First-principles data

Q: What does LAK on r²SCAN geometries give for a Ga atom (bonded to 6 O at 1.85 to 2.10 Å) in amorphous In-Ga mixed oxide with a molar In-to-Ga ratio of 1:5 (quenched, defect-free, sample ID 1) (remark: such values missed their lab check; a learned potential made the glass)?
A: The ⁷¹Ga QCC (C_Q) is -19.0 MHz.

Task: estimate the r2SCAN result for a Ga atom (bonded to 5 O; to 4 O without the defect; 3.89 Å from the defect) at an O vacancy holding one H (charge -1; as H on metal; the missing O was bonded to 2 In and 1 Ga; nearest metals Ga at 1.8 Å, In at 2.2 Å, In at 2.2 Å, Ga at 3.4 Å and In at 3.5 Å) in amorphous mixed oxide of indium, gallium and zinc in the atomic proportions 2:3:1 (remark: such values missed their lab check; a learned potential made the glass; it may ionize in a larger cell; metals trap two of the electrons, and in HSE06 such forms are almost never as stable as charge +1; includes a lasting rearrangement of the glass).
Answer: ⁷¹Ga QCC (C_Q) -11.9 MHz and EFG asymmetry parameter η 0.83

Q: What does r2SCAN give for a Ga atom (bonded to 4 O; 2.38 Å from the defect) at an O vacancy (charge 0; the missing O was bonded to 3 Ga; nearest metals Ga at 1.6 Å, Ga at 1.6 Å, Ga at 2.4 Å, Ga at 3.2 Å and Zn at 3.4 Å) in amorphous In-Ga-Zn oxide (In:Ga:Zn = 1:2:1) (remark: such values missed their lab check; a learned potential made the glass)?
A: The ⁷¹Ga QCC (C_Q) is 21.1 MHz and the EFG asymmetry parameter η is 0.69.

Task: estimate the r2SCAN result for a Ga atom (bonded to 5 O at 1.84 to 2.10 Å) in amorphous mixed oxide of indium, gallium and zinc in the atomic proportions 4:2:3 (quenched, defect-free, sample ID 1) (remark: such values missed their lab check; a learned potential made the glass; the sign means little, as η is near 1).
Answer: ⁷¹Ga QCC (C_Q) 8.3 MHz and EFG asymmetry parameter η 0.91

Q: What does HSE06 on r²SCAN geometries give for a Ga atom (bonded to 4 O at 1.81 to 1.88 Å) (the lower in coupling of 2 such) in amorphous Ga-Zn mixed oxide with a molar Ga-to-Zn ratio of 1:2 (quenched, defect-free, sample ID 1) (remark: such values missed their lab check; a learned potential made the glass)?
A: The ⁷¹Ga QCC (C_Q) is 11.7 MHz.

Q: What does LAK on r²SCAN geometries give for a Ga atom (bonded to 5 O; to 4 O without the defect; 2.39 Å from the defect) at interstitial H (charge -1; as a hydroxyl; nearest metals Ga at 2.4 Å, In at 2.5 Å, In at 2.8 Å, In at 3.2 Å and Zn at 3.3 Å) in a-InGaZnO₄ obtained at a quenching rate of 3 K ps⁻¹ (remark: such values missed their lab check; a learned potential made the glass; it may ionize in a larger cell; metals trap two of the electrons, and in HSE06 such forms are almost never as stable as charge +1; includes a lasting rearrangement of the glass)?
A: The ⁷¹Ga QCC (C_Q) is -11.5 MHz.

Q: What does r2SCAN give for a Ga atom (with a share of the trapped electrons; neighbours O at 1.87, 1.88 and 1.90 Å; nearest metal Ga at 2.57 Å; 1.66 Å from the defect) at an O vacancy (charge 0; the missing O was bonded to 3 Ga; nearest metals Ga at 1.4 Å, Ga at 1.7 Å, Ga at 1.9 Å, Zn at 3.5 Å and Zn at 3.5 Å) in amorphous mixed oxide of indium, gallium and zinc in the atomic proportions 1:3:2 (remark: such values missed their lab check; a learned potential made the glass)?
A: The ⁷¹Ga QCC (C_Q) is -13.1 MHz and the EFG asymmetry parameter η is 0.71.

Q: What does r2SCAN give for a Ga atom (neighbours O at 1.85, 1.86 and 1.88 Å; H at 1.69 and 1.76 Å; nearest metal Ga at 2.86 Å; 1.64 Å from the defect) at an O vacancy holding two H (charge 0; as two H on metals; the missing O was bonded to 3 Ga; nearest metals Ga at 1.6 Å, Ga at 2.0 Å, Ga at 2.1 Å, Ga at 3.5 Å and Ga at 3.5 Å) in amorphous Ga-Zn oxide (Ga:Zn = 5:1) (remark: such values missed their lab check; a learned potential made the glass)?
A: The ⁷¹Ga QCC (C_Q) is -11.1 MHz and the EFG asymmetry parameter η is 0.55.

Task: estimate the LAK on r²SCAN geometries result for a Ga atom (bonded to 4 O; 3.70 Å from the defect) at an O vacancy (charge 0; the missing O was bonded to 3 In and 1 Ga; nearest metals Ga at 1.8 Å, In at 1.8 Å, In at 2.2 Å, In at 2.5 Å and Ga at 3.3 Å) in amorphous In-Ga oxide (In:Ga = 1:1) (remark: such values missed their lab check; a learned potential made the glass).
Answer: ⁷¹Ga QCC (C_Q) 19.3 MHz

Q: What does r2SCAN give for a Ga atom (bonded to 5 O; 3.79 Å from the defect) at an O vacancy holding one H (charge -1; as H on metal; the missing O was bonded to 2 Ga and 2 Zn; nearest metals Ga at 1.3 Å, Zn at 1.8 Å, Zn at 2.1 Å, Zn at 3.2 Å and Zn at 3.4 Å) in amorphous Ga-Zn mixed oxide with a molar Ga-to-Zn ratio of 1:1 (remark: such values missed their lab check; a learned potential made the glass; metals trap two of the electrons, and in HSE06 such forms are almost never as stable as charge +1)?
A: The ⁷¹Ga QCC (C_Q) is 21.0 MHz and the EFG asymmetry parameter η is 0.16.

Q: What does r²SCAN with semicore states give for a Ga atom (bonded to 4 O at 1.82 to 1.90 Å) in amorphous In-Ga mixed oxide with a molar In-to-Ga ratio of 2:1 (quenched, defect-free, sample ID 1) (remark: such values missed their lab check; a learned potential made the glass)?
A: The ⁷¹Ga QCC (C_Q) is 17.3 MHz.

Q: What does r²SCAN with semicore states give for a Ga atom (bonded to 5 O at 1.87 to 2.09 Å) in amorphous mixed oxide of indium, gallium and zinc in the atomic proportions 1:4:1 (quenched, defect-free, sample ID 2) (remark: such values missed their lab check; a learned potential made the glass)?
A: The ⁷¹Ga QCC (C_Q) is 18.3 MHz.

Task: estimate the r²SCAN with semicore states result for a Ga atom (bonded to 4 O at 1.82 to 1.88 Å) (the higher in coupling of 2 such) in amorphous mixed oxide of indium, gallium and zinc in the atomic proportions 2:2:1 (quenched, defect-free, sample ID 8) (remark: such values missed their lab check; a learned potential made the glass).
Answer: ⁷¹Ga QCC (C_Q) 20.0 MHz

Task: estimate the r2SCAN result for a Ga atom (bonded to 4 O; 3.98 Å from the defect) at interstitial H (charge -1; as H on metal; nearest metals Ga at 1.6 Å, Ga at 2.1 Å, Ga at 2.8 Å, Ga at 2.8 Å and Ga at 3.5 Å) in glassy Ga₂O₃ (remark: such values missed their lab check; a learned potential made the glass; usually not the lowest form at this charge).
Answer: ⁷¹Ga QCC (C_Q) 11.4 MHz and EFG asymmetry parameter η 0.50

Task: estimate the HSE06 on r²SCAN geometries result for a Ga atom (bonded to 4 O at 1.81 to 1.93 Å) in amorphous In-Ga mixed oxide with a molar In-to-Ga ratio of 1:2 (quenched, defect-free, sample ID 2) (remark: such values missed their lab check; a learned potential made the glass).
Answer: ⁷¹Ga QCC (C_Q) -23.6 MHz

Q: What does r2SCAN give for a Ga atom (bonded to 4 O; 2.59 Å from the defect) at interstitial H (charge +1; as a hydroxyl; nearest metals In at 2.6 Å, Ga at 2.6 Å, In at 2.8 Å, In at 3.1 Å and In at 3.1 Å) in amorphous mixed oxide of indium, gallium and zinc in the atomic proportions 3:2:1 (remark: such values missed their lab check; a learned potential made the glass; includes a lasting rearrangement of the glass)?
A: The ⁷¹Ga QCC (C_Q) is 18.5 MHz and the EFG asymmetry parameter η is 0.35.

Task: estimate the HSE06 on r²SCAN geometries result for a Ga atom (with a share of the trapped electrons; neighbours O at 1.88, 1.89 and 1.98 Å; nearest metal In at 2.66 Å; 1.42 Å from the defect) at an O vacancy (charge 0; the missing O was bonded to 1 In and 2 Ga; nearest metals Ga at 1.4 Å, In at 1.9 Å, Ga at 2.0 Å, In at 3.5 Å and In at 3.6 Å) in amorphous In-Ga-Zn oxide (In:Ga:Zn = 4:1:1) (remark: such values missed their lab check; a learned potential made the glass).
Answer: ⁷¹Ga QCC (C_Q) 16.5 MHz and EFG asymmetry parameter η 0.43

Task: estimate the LAK on r²SCAN geometries result for a Ga atom (bonded to 5 O; 3.70 Å from the defect) at an O vacancy holding one H (charge +1; as H on metal; the missing O was bonded to 1 In and 3 Zn; nearest metals Zn at 2.0 Å, Zn at 2.1 Å, Zn at 2.4 Å, In at 2.5 Å and In at 3.0 Å) in amorphous In-Ga-Zn oxide (In:Ga:Zn = 3:1:1) (remark: such values missed their lab check; a learned potential made the glass).
Answer: ⁷¹Ga QCC (C_Q) 15.0 MHz

Q: What does r2SCAN give for a Ga atom (bonded to 5 O; 3.30 Å from the defect) at interstitial H (charge +1; as a hydroxyl; nearest metals In at 2.5 Å, Ga at 2.7 Å, In at 2.7 Å, In at 2.8 Å and In at 3.1 Å) in amorphous mixed oxide of indium, gallium and zinc in the atomic proportions 2:1:1 (remark: such values missed their lab check; a learned potential made the glass)?
A: The ⁷¹Ga QCC (C_Q) is 13.7 MHz and the EFG asymmetry parameter η is 0.64.

Task: estimate the HSE06 on r²SCAN geometries result for a Ga atom (bonded to 4 O; 2.59 Å from the defect) at an O vacancy (charge 0; the missing O was bonded to 2 In and 1 Ga; nearest metals In at 2.0 Å, In at 2.4 Å, Ga at 2.6 Å, Zn at 3.1 Å and In at 3.8 Å) in amorphous mixed oxide of indium, gallium and zinc in the atomic proportions 1:1:2 (remark: such values missed their lab check; a learned potential made the glass).
Answer: ⁷¹Ga QCC (C_Q) 28.8 MHz

Task: estimate the r2SCAN result for a Ga atom (bonded to 5 O; 3.58 Å from the defect) at an O vacancy holding one H (charge -1; as H on metal; the missing O was bonded to 3 In; nearest metals In at 1.9 Å, In at 2.2 Å, In at 2.4 Å, In at 2.5 Å and Ga at 3.6 Å) in amorphous mixed oxide of indium, gallium and zinc in the atomic proportions 5:1:6 (remark: such values missed their lab check; a learned potential made the glass; it may ionize in a larger cell; metals trap two of the electrons, and in HSE06 such forms are almost never as stable as charge +1; includes a lasting rearrangement of the glass).
Answer: ⁷¹Ga QCC (C_Q) -25.4 MHz and EFG asymmetry parameter η 0.30